DFT results

gaseous SbH2Ph (name: dihydrido(phenyl)antimony) was studied in ωB97M-V//ωB97X-D3(BJ) (remark: the ion is at best metastable), where its contribution of antimony 5p atomic orbitals to the molecular orbital holding the excess electron in the relaxed anion equals 49 %, its contribution of hydrogen 1s atomic orbitals to the molecular orbital holding the excess electron in the relaxed anion equals 19 %, its contribution of carbon 2p atomic orbitals to the molecular orbital holding the excess electron in the relaxed anion equals 16 %, its contribution of carbon 2s atomic orbitals to the molecular orbital holding the excess electron in the relaxed anion equals 5 %, its fraction of the excess-electron orbital not spanned by the occupied free-atom shells at the anion equilibrium geometry equals 7 % and its r_rms of the extra electron's orbital in the relaxed anion equals 2.4 Å.